First-principles data

r2SCAN on r2SCAN+rVV10 geometries gives a surface Cu atom (bonded to 9 Cu, and to Mo of the adsorbate; level with the adsorbate-free surface's top heavy atom; one of 2 alike) beside the adsorbed product of the step Mo(CO)6 → Mo(CO)5* + CO* on bare Cu(111) surface (adsorbed at a surface density of 1.14 × 10¹⁴ per cm²) (remark: the product may have lower forms) a Cu Bader charge (ground state) of -0.06 e and a final-state Bader charge of Cu, including the core-hole charge of 0.44 e.